First-principles data

formula & symmetry & case & theory & remark & result \\
\hline
BeCl$_3$Rb & Cmc2$_1$ & under uniaxial strain of +2.4% in the [001] direction, other dimensions fixed & DFT-LDA & - & computed E$_{gap}$ 4.77 eV \\
CoZr$_3$ & Cmcm & +0.75% shear deformation between [010] and [001] & HSE06 hybrid DFT & - & computed E$_{gap}$ 0.00 eV \\
Cd$_2$GeP$_4$Sn & I$\bar{4}$ & +3.6% biaxial strain in (100), no Poisson relaxation & HSE06 hybrid DFT & without LO-TO splitting & highest-frequency Γ mode without LO–TO splitting 339 cm⁻¹ \\
YRuO3 & Pnma & +1.6% biaxial strain in the (010) plane & DFT (PBEsol) & - & magnetization M 0.17 μB/atom \\